Relaxed structures from a DFT study of one Ne atom in amorphous GeSe2

They can include metastable forms, forms that only their symmetry keeps from distorting, and reference structures, such as a clean host or a free molecule. Many lattices were held, and may come from another functional. Learned potentials proposed many of the starting structures, and made any amorphous part.

A cell of the film with one added Ne (34 Ge, 1 Ne and 68 Se atoms), relaxed in r2SCAN+rVV10:
103
Lattice="14.85 -0.4396 0.6758 -0.4417 14.331 0.0771 0.707 0.0677 14.2996" pbc="T T T"
Se 2.857 4.026 0.868
Se 13.374 6.151 0.942
Se 6.671 3.283 0.963
Se 0.18 9.85 0.972
Ge 4.401 2.159 1.366
Se 10.281 3.361 1.533
Ge 12.882 8.41 1.483
Se 8.47 9.702 2.156
Ge 12.2 4.589 2.317
Se 3.419 13.217 2.414
Ge 13.056 1.161 2.609
Se 6.244 6.869 2.623
Ge 8.709 7.244 2.814
Ge 5.497 11.773 2.783
Se 14.081 3.273 2.864
Ge 6.221 4.558 2.928
Se 3.056 8.457 2.922
Ge 0.765 9.019 3.104
Se 10.782 0.903 3.312
Se 11.67 8.931 3.459
Se 1.457 1.601 3.554
Se 14.574 -0.341 3.728
Se 3.985 4.129 3.727
Se 6.614 13.868 3.7
Se 10.536 12.94 4.105
Se 7.833 3.645 4.408
Se 11.162 5.173 4.384
Se 14.665 6.558 4.616
Se 0.514 10.735 4.725
Ge 12.393 7.132 4.814
Ge 8.4 13.228 5.106
Se 3.226 7.953 5.21
Se 4.182 11.799 5.27
Se 8.088 7.526 5.506
Ge 0.979 2.06 5.881
Ge 2.508 10.139 5.874
Ge 4.308 3.598 6.013
Se 8.156 11.072 6.042
Ge 7.597 5.234 6.12
Se 9.254 0.61 6.668
Se 5.184 1.561 6.656
Se 13.505 2.155 6.702
Se 2.052 3.988 6.759
Ge 5.967 11.273 6.856
Se 1.267 14.305 6.86
Se 11.918 7.919 6.996
Se 5.473 5.374 7.149
Ge 9.674 7.261 7.315
Se 5.461 9.056 7.456
Se 9.35 4.934 7.691
Se 2.108 10.852 8.095
Se 0.423 7.313 8.151
Se 12.499 13.065 8.234
Se 5.57 13.087 8.301
Ge 8.024 -0.031 8.594
Ge 13.132 1.015 8.742
Ne 12.479 4.828 8.876
Ge 5.109 2.601 8.951
Ge 1.51 0.351 9.1
Ge 0.375 9.522 9.088
Se 9.106 8.608 9.195
Se 11.163 1.872 9.725
Se 3.873 6.932 9.655
Se 12.936 9.825 9.729
Se 7.306 1.847 9.811
Ge 5.638 8.533 9.771
Se 3.712 0.418 10.089
Se 0.455 6.026 10.117
Se 7.546 7.16 10.184
Se 14.822 1.61 10.336
Ge 13.135 12.119 10.28
Se 8.685 12.878 10.257
Se 0.5 12.768 10.422
Se 5.581 10.685 10.679
Ge 10.674 0.02 11.167
Ge 2.135 7.389 11.153
Se 11.929 7.115 11.329
Se 1.108 9.487 11.341
Se 2.349 3.507 11.583
Se 9.086 4.256 11.915
Se 5.848 4.558 11.867
Se 11.932 12.963 12.125
Ge 3.237 1.429 12.25
Se 9.349 9.847 12.452
Se 12.861 3.758 12.649
Ge 11.047 5.296 12.58
Ge 3.814 4.799 12.981
Ge 5.42 10.65 13.049
Ge 11.106 8.424 13.125
Se 5.423 1.015 13.233
Se 3.279 11.631 13.158
Se 9.915 0.895 13.262
Se 2.765 6.92 13.354
Ge 7.535 5.408 13.492
Se 2.013 0.288 13.931
Ge 11.851 2.107 14.013
Se 5.999 8.613 14.111
Se 12.687 9.887 14.111
Se 7.048 12.075 14.102
Ge 8.038 9.877 14.44
Ge 3.674 13.545 14.46
Se 13.654 0.662 14.587
Se 10.511 6.623 14.554

A cell of the film with one added Ne (34 Ge, 1 Ne and 68 Se atoms), relaxed in r2SCAN+rVV10:
103
Lattice="14.85 -0.4396 0.6758 -0.4417 14.331 0.0771 0.707 0.0677 14.2996" pbc="T T T"
Se 12.554 0.222 0.697
Se 2.878 3.965 0.875
Se 13.356 6.024 0.908
Se 6.664 3.27 0.965
Se 0.213 9.756 0.969
Ge 4.423 2.106 1.399
Ge 12.923 8.285 1.477
Se 10.209 3.254 1.664
Se 8.492 9.667 2.132
Ge 12.2 4.441 2.311
Se 2.96 12.971 2.348
Se 6.309 6.883 2.606
Se 14.175 3.188 2.661
Ge 13.211 1.048 2.843
Ge 8.776 7.221 2.788
Ge 6.247 4.577 2.922
Ge 5.208 11.921 2.9
Se 3.112 8.475 2.955
Se 9.9 -0.234 3.099
Ge 0.793 8.928 3.104
Se 11.728 8.788 3.464
Se 1.692 1.764 3.604
Se 14.995 -0.34 3.708
Se 6.256 -0.118 3.676
Se 4.019 4.202 3.761
Se 7.864 3.67 4.403
Se 11.27 5.022 4.431
Se 11.512 0.828 4.492
Se 14.752 6.42 4.543
Ge 12.489 6.995 4.808
Se 0.413 10.565 4.787
Ge 7.838 13.792 4.88
Se 3.258 7.899 5.227
Ne 11.718 11.757 5.171
Se 3.939 11.846 5.322
Se 8.267 7.528 5.518
Se 7.931 11.484 5.523
Ge 1.114 2.138 5.919
Ge 2.434 10.031 5.923
Ge 4.373 3.709 6.051
Ge 7.687 5.258 6.127
Se 9.008 0.834 6.631
Se 5.183 1.654 6.713
Se 13.632 2.262 6.744
Ge 5.916 11.402 6.717
Se 1.751 0.009 6.79
Se 2.132 4.068 6.85
Se 12.078 7.813 6.997
Se 5.584 5.445 7.192
Ge 9.827 7.203 7.335
Se 5.71 9.142 7.327
Se 9.438 4.881 7.684
Se 0.33 7.213 8.227
Se 2.085 10.714 8.155
Se 12.556 13.097 8.213
Se 5.507 13.114 8.272
Ge 7.932 0.028 8.602
Ge 13.19 1.045 8.74
Ge 5.089 2.683 9.007
Ge 1.535 0.36 9.103
Ge 0.309 9.433 9.147
Se 9.244 8.529 9.223
Se 3.886 7.089 9.568
Se 11.204 1.922 9.681
Ge 5.709 8.632 9.659
Se 12.894 9.821 9.775
Se 7.245 1.836 9.92
Se 3.744 0.463 10.058
Se 7.547 7.158 10.08
Se 8.741 12.92 10.134
Se 0.559 5.939 10.186
Ge 13.157 12.128 10.266
Se 14.852 1.615 10.364
Se 0.525 12.756 10.396
Se 5.796 10.746 10.636
Ge 10.683 0.067 11.12
Ge 2.198 7.391 11.17
Se 12.029 6.967 11.401
Se 1.002 9.399 11.409
Se 2.384 3.519 11.587
Se 9.127 4.213 11.902
Se 5.872 4.541 11.852
Se 11.918 12.985 12.089
Ge 3.23 1.417 12.23
Se 9.382 9.735 12.444
Ge 11.115 5.151 12.646
Se 12.888 3.544 12.825
Ge 3.862 4.777 12.999
Ge 5.458 10.652 12.99
Se 3.29 11.6 12.964
Ge 11.123 8.299 13.149
Se 9.853 0.832 13.238
Se 5.365 0.936 13.306
Se 2.842 6.911 13.366
Ge 7.578 5.387 13.466
Se 1.887 0.243 13.772
Se 5.996 8.609 14.073
Se 12.685 9.779 14.14
Se 7.061 12.056 14.078
Ge 11.748 1.968 14.194
Ge 8.045 9.855 14.425
Ge 3.5 13.463 14.385
Se 10.525 6.502 14.587

A cell of the film with one added Ne (34 Ge, 1 Ne and 68 Se atoms), relaxed in r2SCAN+rVV10:
103
Lattice="14.85 -0.4396 0.6758 -0.4417 14.331 0.0771 0.707 0.0677 14.2996" pbc="T T T"
Se 2.87 4.038 0.865
Se 13.372 6.148 0.947
Ne 9.615 12.524 0.937
Se 6.68 3.263 0.956
Se 0.168 9.857 0.967
Ge 4.4 2.154 1.347
Ge 12.874 8.407 1.483
Se 10.283 3.343 1.55
Se 8.472 9.653 2.161
Ge 12.205 4.582 2.322
Se 3.466 13.235 2.413
Ge 13.072 1.158 2.608
Se 6.236 6.843 2.618
Se 14.097 3.272 2.846
Ge 8.7 7.201 2.817
Ge 5.525 11.759 2.777
Ge 6.222 4.532 2.925
Se 3.058 8.473 2.908
Ge 0.767 9.033 3.097
Se 10.818 0.909 3.365
Se 1.477 1.606 3.549
Se 11.661 8.925 3.458
Se 14.603 -0.342 3.71
Se 3.989 4.099 3.724
Se 6.684 13.85 3.652
Se 10.617 12.981 4.258
Se 7.842 3.638 4.408
Se 11.18 5.163 4.396
Se 14.673 6.573 4.621
Se 0.523 10.756 4.712
Ge 12.398 7.134 4.815
Ge 8.42 13.233 5.131
Se 3.238 7.973 5.195
Se 4.195 11.812 5.271
Se 8.083 7.527 5.496
Ge 0.983 2.062 5.874
Ge 2.513 10.154 5.865
Ge 4.312 3.587 6.013
Ge 7.6 5.233 6.115
Se 8.164 11.082 6.072
Se 9.205 0.638 6.688
Se 5.181 1.551 6.667
Se 13.509 2.164 6.686
Se 2.057 3.988 6.756
Ge 5.967 11.277 6.865
Se 1.263 14.304 6.854
Se 11.914 7.93 6.993
Se 5.473 5.374 7.137
Ge 9.671 7.267 7.308
Se 5.454 9.06 7.457
Se 9.355 4.939 7.686
Se 0.403 7.311 8.138
Se 2.1 10.853 8.09
Se 12.489 13.07 8.221
Se 5.552 13.076 8.325
Ge 7.996 -0.025 8.613
Ge 13.131 1.023 8.723
Ge 5.091 2.6 8.959
Ge 1.501 0.351 9.093
Ge 0.362 9.522 9.077
Se 9.096 8.611 9.19
Se 3.866 6.929 9.645
Se 11.168 1.893 9.709
Se 12.924 9.832 9.726
Se 7.281 1.847 9.837
Ge 5.634 8.527 9.77
Se 3.702 0.415 10.085
Se 0.444 6.022 10.102
Se 7.544 7.155 10.179
Se 14.818 1.614 10.322
Ge 13.124 12.129 10.269
Se 8.682 12.891 10.262
Se 0.487 12.77 10.418
Se 5.591 10.678 10.685
Ge 2.125 7.385 11.14
Ge 10.671 0.044 11.154
Se 11.941 7.103 11.314
Se 1.098 9.483 11.33
Se 2.347 3.502 11.586
Se 9.083 4.276 11.889
Se 5.848 4.568 11.86
Se 11.921 12.977 12.113
Ge 3.235 1.423 12.25
Se 9.354 9.837 12.45
Ge 11.051 5.292 12.57
Se 12.866 3.753 12.659
Ge 3.814 4.804 12.974
Ge 11.112 8.409 13.11
Ge 5.428 10.638 13.054
Se 9.899 0.935 13.236
Se 5.426 1.01 13.218
Se 3.288 11.623 13.169
Se 2.752 6.918 13.343
Ge 7.538 5.401 13.492
Se 2.023 0.287 13.943
Ge 11.847 2.104 14.017
Se 6.001 8.593 14.104
Se 12.687 9.876 14.1
Se 7.061 12.052 14.116
Ge 8.046 9.847 14.44
Se 10.514 6.613 14.544
Ge 3.688 13.543 14.462
Se 13.64 0.644 14.589

A cell of the film with one added Ne (34 Ge, 1 Ne and 68 Se atoms), relaxed in r2SCAN+rVV10:
103
Lattice="14.85 -0.4396 0.6758 -0.4417 14.331 0.0771 0.707 0.0677 14.2996" pbc="T T T"
Se 12.562 0.236 0.664
Se 2.869 3.96 0.866
Se 13.349 6.03 0.925
Se 6.659 3.281 0.96
Se 0.201 9.759 0.997
Ge 4.422 2.109 1.394
Ge 12.913 8.287 1.509
Se 10.209 3.247 1.663
Se 8.504 9.665 2.13
Ge 12.196 4.434 2.314
Se 2.958 12.972 2.342
Se 6.309 6.892 2.607
Se 14.172 3.185 2.657
Ge 13.222 1.036 2.821
Ge 8.776 7.218 2.789
Ne 12.409 11.9 2.776
Ge 6.242 4.586 2.917
Ge 5.209 11.924 2.893
Se 0.176 0.11 3.008
Se 3.108 8.475 2.961
Se 9.882 -0.224 3.074
Ge 0.789 8.921 3.126
Se 11.72 8.761 3.508
Se 1.708 1.784 3.588
Se 6.252 -0.114 3.667
Se 4.013 4.213 3.753
Se 7.853 3.672 4.398
Se 11.268 4.993 4.441
Se 11.54 0.748 4.479
Se 14.761 6.403 4.556
Ge 12.493 6.958 4.83
Se 0.416 10.553 4.812
Ge 7.836 13.796 4.865
Se 3.274 7.9 5.232
Se 3.946 11.848 5.319
Se 8.28 7.521 5.524
Se 7.933 11.488 5.509
Ge 1.116 2.143 5.901
Ge 2.449 10.031 5.931
Ge 4.365 3.723 6.044
Ge 7.679 5.256 6.126
Se 9.015 0.838 6.614
Se 5.184 1.67 6.705
Se 13.631 2.255 6.713
Ge 5.923 11.408 6.712
Se 1.759 0.016 6.771
Se 2.123 4.075 6.841
Se 12.091 7.751 7.028
Se 5.573 5.46 7.184
Ge 9.828 7.176 7.348
Se 5.732 9.148 7.327
Se 9.416 4.858 7.692
Se 0.351 7.224 8.222
Se 2.106 10.721 8.162
Se 12.558 13.1 8.19
Se 5.513 13.124 8.262
Ge 7.937 0.038 8.589
Ge 13.191 1.049 8.716
Ge 5.093 2.694 9.001
Ge 1.542 0.371 9.082
Ge 0.322 9.444 9.143
Se 9.252 8.514 9.23
Se 3.889 7.103 9.573
Se 11.213 1.93 9.666
Ge 5.714 8.643 9.66
Se 12.907 9.829 9.758
Se 7.251 1.846 9.908
Se 3.749 0.47 10.043
Se 7.543 7.161 10.09
Se 8.749 12.929 10.119
Se 0.566 5.95 10.182
Ge 13.163 12.137 10.244
Se 14.854 1.624 10.337
Se 0.53 12.77 10.378
Se 5.809 10.758 10.635
Ge 10.69 0.075 11.106
Ge 2.2 7.403 11.174
Se 12.041 6.986 11.41
Se 0.999 9.41 11.41
Se 2.384 3.519 11.577
Se 5.87 4.544 11.849
Se 9.128 4.23 11.891
Se 11.927 12.992 12.071
Ge 3.231 1.416 12.219
Se 9.392 9.751 12.447
Ge 11.114 5.168 12.64
Se 12.887 3.563 12.816
Ge 3.858 4.778 12.994
Ge 5.464 10.657 12.988
Se 3.292 11.595 12.964
Se 9.857 0.847 13.219
Ge 11.128 8.311 13.159
Se 5.364 0.936 13.3
Se 2.839 6.912 13.367
Ge 7.574 5.395 13.46
Se 1.886 0.239 13.758
Se 6.003 8.615 14.07
Se 7.063 12.063 14.079
Ge 11.751 1.981 14.179
Se 12.685 9.784 14.169
Ge 8.05 9.863 14.425
Ge 3.498 13.463 14.379
Se 10.519 6.509 14.585

A cell of the film with one added Ne (34 Ge, 1 Ne and 68 Se atoms), relaxed in r2SCAN+rVV10:
103
Lattice="14.85 -0.4396 0.6758 -0.4417 14.331 0.0771 0.707 0.0677 14.2996" pbc="T T T"
Se 2.864 4.046 0.913
Se 13.375 6.182 0.926
Se 0.018 10.005 0.867
Se 6.673 3.246 0.98
Ge 4.387 2.148 1.381
Ge 12.791 8.432 1.414
Se 10.271 3.39 1.558
Se 8.45 9.646 2.117
Ge 12.218 4.606 2.297
Se 3.373 13.262 2.425
Se 3.022 8.93 2.538
Ge 13.039 1.174 2.626
Se 6.224 6.826 2.621
Se 14.101 3.277 2.806
Ge 8.692 7.195 2.784
Ge 6.231 4.519 2.948
Ge 5.432 11.847 2.903
Ge 0.722 9.227 2.973
Se 10.775 0.964 3.377
Se 11.61 8.936 3.412
Se 1.439 1.571 3.562
Se 14.543 -0.351 3.73
Se 6.6 13.975 3.678
Se 4.004 4.076 3.762
Se 10.498 12.989 4.142
Se 7.873 3.63 4.417
Se 11.261 5.192 4.401
Se 14.762 6.73 4.555
Se 0.472 10.907 4.639
Se 3.525 8.347 4.747
Ge 12.451 7.19 4.765
Ge 8.345 13.29 5.108
Se 4.11 12.056 5.337
Se 8.097 7.508 5.485
Ge 2.484 10.281 5.725
Ge 0.979 1.986 5.894
Se 8.044 11.1 5.947
Ge 4.334 3.542 6.044
Ge 7.639 5.215 6.132
Se 9.246 0.61 6.721
Se 5.206 1.51 6.702
Se 13.516 2.142 6.724
Se 2.068 3.874 6.805
Ge 5.893 11.317 6.842
Ne 2.709 6.75 6.93
Se 11.943 7.993 6.938
Se 1.243 14.231 6.882
Se 5.523 5.321 7.179
Ge 9.71 7.282 7.273
Se 5.421 9.063 7.372
Se 9.424 4.955 7.681
Se 2.13 10.577 8.053
Se 12.47 13.055 8.247
Se 5.568 13.069 8.38
Ge 8.019 -0.04 8.642
Ge 13.123 1.002 8.759
Ge 5.101 2.577 8.98
Se 14.901 6.713 9.045
Ge 1.497 0.323 9.114
Se 9.088 8.641 9.132
Ge 0.275 9.428 9.091
Se 11.155 1.868 9.74
Se 3.878 6.887 9.731
Ge 5.594 8.535 9.704
Se 12.872 9.818 9.753
Se 7.285 1.822 9.87
Se 3.688 0.416 10.116
Se 7.522 7.182 10.085
Ge 13.117 12.112 10.289
Se 8.691 12.865 10.288
Se 14.815 1.585 10.352
Se 0.396 6.007 10.39
Se 0.49 12.724 10.403
Se 5.511 10.667 10.656
Ge 10.67 0.019 11.194
Ge 2.143 7.415 11.209
Se 11.839 7.056 11.251
Se 1.132 9.529 11.3
Se 2.315 3.519 11.628
Se 9.036 4.22 11.916
Se 5.816 4.53 11.898
Se 11.935 12.968 12.143
Ge 3.21 1.435 12.275
Se 9.295 9.835 12.392
Ge 11.002 5.258 12.56
Se 12.823 3.728 12.668
Ge 3.792 4.812 13.022
Ge 11.036 8.386 13.039
Ge 5.401 10.607 13.035
Se 5.401 1.012 13.239
Se 3.267 11.603 13.18
Se 9.882 0.879 13.285
Se 2.779 6.955 13.411
Ge 7.508 5.373 13.51
Se 1.989 0.26 13.933
Ge 11.809 2.096 14.048
Se 6.01 8.546 14.035
Se 12.604 9.864 14.011
Se 7.009 12.027 14.105
Ge 8.018 9.841 14.404
Se 10.487 6.611 14.517
Ge 3.661 13.536 14.459
Se 13.599 0.635 14.619

A cell of the film with one added Ne (34 Ge, 1 Ne and 68 Se atoms), relaxed in r2SCAN+rVV10:
103
Lattice="14.85 -0.4396 0.6758 -0.4417 14.331 0.0771 0.707 0.0677 14.2996" pbc="T T T"
Se 2.889 3.975 0.867
Se 13.394 6.13 0.937
Se 6.71 3.27 0.954
Se 0.204 9.811 1.018
Ge 4.452 2.122 1.361
Se 10.301 3.33 1.499
Ge 12.907 8.37 1.547
Se 8.519 9.656 2.175
Ge 12.229 4.537 2.282
Se 3.432 13.176 2.407
Ge 13.072 1.12 2.593
Se 6.29 6.843 2.663
Se 14.117 3.226 2.808
Ge 8.759 7.196 2.83
Ge 5.521 11.756 2.799
Ge 6.255 4.527 2.932
Se 3.1 8.447 2.929
Ge 0.801 8.953 3.136
Se 10.787 0.89 3.278
Se 1.469 1.566 3.548
Se 11.728 8.835 3.563
Se 14.573 -0.372 3.748
Se 4.018 4.085 3.719
Se 6.618 13.87 3.693
Se 10.526 12.925 4.052
Se 7.861 3.597 4.409
Se 11.198 5.074 4.359
Se 14.748 6.451 4.601
Se 0.513 10.638 4.782
Ge 12.472 6.987 4.852
Ge 8.408 13.219 5.089
Se 3.315 7.941 5.212
Se 4.181 11.796 5.278
Se 8.211 7.453 5.551
Ge 1.003 2.057 5.872
Ge 2.545 10.104 5.89
Ge 4.34 3.576 6.01
Se 8.15 11.051 5.992
Ge 7.631 5.174 6.134
Ne 11.476 10.761 6.363
Se 9.292 0.58 6.665
Se 5.227 1.547 6.668
Se 13.534 2.175 6.713
Se 2.085 3.977 6.749
Ge 5.98 11.258 6.839
Se 1.3 14.303 6.851
Se 5.489 5.375 7.116
Se 12.069 7.576 7.105
Ge 9.77 7.103 7.369
Se 5.537 9.029 7.446
Se 9.339 4.793 7.733
Se 0.501 7.285 8.146
Se 2.167 10.817 8.115
Se 12.556 13.083 8.23
Se 5.604 13.059 8.304
Ge 8.062 -0.065 8.59
Ge 13.18 1.027 8.752
Ge 5.152 2.579 8.96
Ge 1.552 0.34 9.092
Ge 0.418 9.495 9.088
Se 9.214 8.486 9.226
Se 11.202 1.863 9.731
Se 3.926 6.937 9.678
Se 12.984 9.812 9.68
Se 7.343 1.804 9.821
Ge 5.697 8.535 9.767
Se 3.754 0.399 10.082
Se 0.517 5.99 10.104
Se 7.57 7.113 10.184
Se 8.743 12.842 10.237
Se 14.875 1.604 10.343
Ge 13.183 12.1 10.26
Se 0.544 12.752 10.412
Se 5.695 10.681 10.691
Ge 10.718 -0.007 11.152
Ge 2.172 7.369 11.168
Se 12.045 7.105 11.39
Se 1.103 9.449 11.358
Se 2.397 3.479 11.581
Se 9.14 4.264 11.904
Se 5.89 4.521 11.873
Se 11.971 12.927 12.109
Ge 3.277 1.398 12.249
Se 9.399 9.808 12.463
Ge 11.105 5.282 12.594
Se 12.908 3.726 12.656
Ge 3.856 4.769 12.987
Ge 5.48 10.618 13.058
Se 9.941 0.864 13.241
Se 5.46 0.973 13.231
Ge 11.159 8.403 13.165
Se 3.327 11.578 13.153
Se 2.799 6.885 13.368
Ge 7.572 5.399 13.486
Se 2.046 0.242 13.916
Ge 11.88 2.065 13.996
Se 6.05 8.581 14.123
Se 7.098 12.041 14.13
Se 12.696 9.876 14.206
Ge 3.707 13.501 14.449
Ge 8.092 9.841 14.456
Se 13.672 0.605 14.575
Se 10.54 6.592 14.571

A cell of the film with one added Ne (34 Ge, 1 Ne and 68 Se atoms), relaxed in r2SCAN+rVV10:
103
Lattice="14.4029 -0.4137 -0.1666 -0.4284 14.7986 0.2895 -0.1702 0.2859 14.8278" pbc="T T T"
Se 12.725 0.093 -0.131
Ge 5.5 6.878 0.24
Se 5.319 4.493 0.508
Se 8.894 5.434 0.489
Se 9.09 12.691 0.841
Se 9.645 1.901 1.015
Se 0.685 12.657 0.966
Se 5.691 11.378 1.13
Ne 9.043 9.071 1.261
Ge 6.911 13.382 1.367
Se 12.72 5.053 1.474
Ge 3.395 8.183 1.977
Se 13.552 8.907 2.148
Se 5.671 7.739 2.474
Se 0.701 1.426 2.602
Se 1.856 6.505 2.615
Ge 5.073 4.33 2.872
Ge 12.544 6.906 2.942
Se 2.576 10.098 3.046
Se 11.641 -0.266 3.12
Se 7.447 -0.112 3.062
Ge 4.465 11.517 3.148
Se 4.56 1.989 3.177
Se 3.421 13.621 3.253
Se 7.165 4.725 3.935
Se 10.431 7.253 4.018
Ge 2.321 2.049 4.144
Ge 3.288 5.462 4.142
Ge 13.843 -0.141 4.307
Se -0.218 12.703 4.364
Se 13.826 6.435 4.9
Se 5.99 11.019 4.9
Ge 10.426 0.017 5.082
Ge 1.906 13.315 5.11
Se 11.396 3.472 5.245
Ge 6.709 13.25 5.229
Se 9.358 2.194 5.281
Se 1.876 4.032 5.345
Ge 6.372 1.775 5.36
Se 4.355 6.847 5.729
Ge 11.925 7.469 5.881
Se 2.316 0.594 6.006
Ge 6.119 5.227 6.029
Se 12.101 9.837 6.018
Se 8.883 12.833 6.065
Se 1.596 9.992 6.724
Se 5.305 14.431 6.716
Se 12.169 0.352 6.832
Se 2.822 11.974 6.883
Se 5.369 3.227 7.048
Se 7.912 6.344 7.111
Ge 11.767 4.161 7.519
Ge 13.908 10.199 7.548
Se 13.968 3.412 7.99
Se 11.476 6.489 7.984
Se 5.086 9.013 8.141
Se 1.667 6.784 8.199
Se -0.162 12.92 8.27
Se 10.492 11.478 8.722
Ge 12.075 13.184 8.669
Ge 10.803 0.999 8.795
Se 8.64 0.087 8.947
Ge 6.734 7.413 8.862
Se 10.254 3.269 9.112
Se 6.686 11.503 9.053
Ge 3.624 7.581 9.347
Se 13.319 9.149 9.59
Ge 8.651 12.621 9.781
Se 2.396 0.278 10.032
Se 5.236 5.944 9.984
Ge 0.563 7.887 10.018
Se 8.565 8.299 10.093
Se 12.37 -0.111 10.217
Se 2.458 4.081 10.277
Ge 0.11 4.382 10.421
Se 5.995 0.051 10.89
Ge 7.329 10.166 10.935
Se 2.515 8.727 11.086
Se 13.684 5.961 11.183
Ge 1.88 2.11 11.479
Se 14.062 2.317 11.909
Se 8.651 11.818 12.021
Ge 3.399 14.559 12.146
Se 9.543 0.497 12.352
Se 5.609 9.396 12.366
Se -0.412 13.5 12.369
Se 7.193 3.405 12.518
Ge 7.228 1.019 12.664
Se 11.005 4.294 12.923
Se 3.33 12.293 12.878
Se 3.149 1.455 13.375
Se 6.987 7.689 13.437
Se 11.318 8.033 13.534
Se 0.434 9.832 13.523
Ge 1.084 12.145 13.622
Ge 8.99 3.695 14.052
Se 3.295 8.246 14.442
Se 11.382 11.313 14.441
Ge 12.972 13.057 14.359
Ge 10.179 0.274 14.621
Ge 11.021 5.963 14.613
Se 6.123 0.649 14.718
Ge 12.842 9.461 14.684

A cell of the film with one added Ne (34 Ge, 1 Ne and 68 Se atoms), relaxed in r2SCAN+rVV10:
103
Lattice="14.4029 -0.4137 -0.1666 -0.4284 14.7986 0.2895 -0.1702 0.2859 14.8278" pbc="T T T"
Se 12.73 0.089 -0.125
Ge 5.508 6.867 0.269
Se 5.351 4.481 0.533
Se 8.906 5.43 0.503
Se 9.09 12.69 0.851
Se 9.653 1.9 1.025
Se 0.686 12.647 0.973
Se 5.686 11.379 1.132
Ge 6.91 13.382 1.375
Se 12.739 5.048 1.468
Ge 3.391 8.17 1.995
Se 13.546 8.902 2.155
Se 5.665 7.731 2.502
Se 0.695 1.427 2.611
Se 1.852 6.494 2.639
Ge 5.073 4.32 2.893
Ge 12.548 6.893 2.946
Se 2.568 10.097 3.043
Se 11.631 -0.271 3.123
Se 7.44 -0.116 3.074
Se 4.555 1.981 3.194
Ge 4.459 11.512 3.151
Se 3.412 13.614 3.26
Se 7.163 4.719 3.96
Se 10.429 7.218 4.016
Ge 2.316 2.037 4.159
Ge 3.285 5.449 4.163
Ge 13.834 -0.148 4.307
Se -0.234 12.695 4.357
Se 13.828 6.433 4.91
Se 5.982 11.012 4.904
Ge 10.416 0.008 5.086
Ge 1.891 13.298 5.109
Ge 6.701 13.241 5.238
Se 9.349 2.184 5.284
Se 11.391 3.456 5.252
Ge 6.367 1.765 5.377
Se 1.873 4.017 5.364
Se 4.349 6.834 5.753
Ge 11.913 7.447 5.885
Se 2.302 0.573 6.013
Se 12.068 9.816 6.032
Ge 6.118 5.22 6.054
Se 8.876 12.823 6.072
Se 1.569 9.969 6.714
Se 5.295 14.419 6.725
Se 12.16 0.337 6.835
Se 2.801 11.947 6.878
Se 5.374 3.216 7.071
Se 7.908 6.349 7.128
Ge 11.759 4.145 7.526
Ge 13.887 10.177 7.55
Se 13.961 3.398 7.992
Se 11.467 6.472 7.99
Se 1.658 6.772 8.214
Se 5.077 9.006 8.161
Se -0.178 12.899 8.266
Se 10.477 11.462 8.735
Ge 12.061 13.166 8.671
Ge 10.799 0.984 8.802
Ge 6.727 7.408 8.885
Se 8.634 0.076 8.953
Se 10.248 3.253 9.12
Se 6.671 11.495 9.075
Ge 3.614 7.571 9.361
Se 13.307 9.136 9.6
Ge 8.641 12.611 9.797
Se 2.397 0.271 10.037
Se 5.229 5.938 10.003
Ge 0.552 7.874 10.033
Se 8.555 8.296 10.119
Se 12.368 -0.128 10.219
Se 2.449 4.074 10.283
Ge 0.1 4.371 10.424
Se 5.994 0.06 10.901
Ge 7.316 10.161 10.959
Se 2.504 8.715 11.102
Se 13.673 5.946 11.194
Ge 1.871 2.102 11.481
Se 14.046 2.296 11.9
Se 8.638 11.818 12.041
Ge 3.398 14.561 12.156
Se 9.544 0.496 12.362
Se 5.604 9.391 12.402
Se -0.404 13.497 12.375
Se 7.197 3.408 12.531
Ge 7.23 1.021 12.675
Se 11.01 4.289 12.928
Se 3.335 12.293 12.884
Se 3.139 1.456 13.382
Se 6.994 7.693 13.469
Se 11.326 8.028 13.533
Se 0.441 9.826 13.531
Ge 1.09 12.139 13.628
Ne 1.804 4.963 13.985
Ge 8.996 3.692 14.062
Se 11.385 11.31 14.436
Ge 12.977 13.052 14.363
Se 3.298 8.221 14.461
Ge 10.183 0.27 14.631
Ge 11.03 5.959 14.616
Se 6.123 0.651 14.729
Ge 12.846 9.459 14.688
